Simulation summary

Crystal & Case & Method & Remark & Result \\
\hline
beta-Si$_{3}$N$_{4}$ (0001) (clean surface) & N atom (bonded to 2 C, and to Si of the surface) of intact adsorbed pyridine, surface coverage 0.67 nm⁻² & r2SCAN on r2SCAN+rVV10 geometries & the surface is metastable, as it has a lower form & ground-state Bader charge of N -1.48 e; q$_{Bader}$(N) with the core hole (hole charge included) -1.30 e; core-hole-induced increase in the adsorbate's Bader electron count (overestimates CT) 0.48 \\
am-SiO$_{2}$ with a surface OH concentration of 4.1 per nm² & N atom (in a molecule with no bond to the surface; bonded to H and 2 C) of intact adsorbed imidazole, surface coverage 0.69 nm⁻² & r2SCAN on r2SCAN+rVV10 geometries & one small patch, and a learned potential made the glass; the surface is metastable, as it has a lower form & ground-state Bader charge of N -1.31 e; q$_{Bader}$(N) with the core hole (hole charge included) -1.24 e; core-hole-induced increase in the adsorbate's Bader electron count (overestimates CT) 0.08 \\
bare GaN(10-10) & surface N atom (bonded to 3 Ga, and to Hf of the adsorbate; 0.1 Å above the adsorbate-free surface's top heavy atom; one of 2 alike) beside the adsorbed product of the step HfCl4 → HfCl3* + Cl*, coverage 1.01 per nm² & r2SCAN on r2SCAN+rVV10 geometries & the product may have lower forms & ground-state Bader charge of N -1.61 e; q$_{Bader}$(N) with the core hole (hole charge included) -1.35 e; initial-state N 1s CLS range over like atoms (max − min) 0.35 eV \\
AlN(10-10) surface with every topmost Al capped by one NH$_{2}$ and every topmost N by one H & surface N atom (bonded to H and Al, and to Al of the adsorbate; accepting an H bond from N; 0.2 Å below the adsorbate-free surface's top heavy atom) beside the adsorbed product of the step N-H* + N-AlEt2* → (N)2AlEt* + C2H6 (earlier: AlEt3 monomer binds at N-H and loses Et as C2H6), surface coverage 1.08 nm⁻² & r2SCAN on r2SCAN+rVV10 geometries & the product may have lower forms & ground-state Bader charge of N -1.92 e; q$_{Bader}$(N) with the core hole (hole charge included) -1.51 e \\